crystal & space group & case & theory & valence band maximum below the vacuum level [eV] \\
\hline
vacancy-ordered double perovskite Cs2TeCl6(111) & #225 & 12.1 Å thin film & r²SCAN & 6.24 \\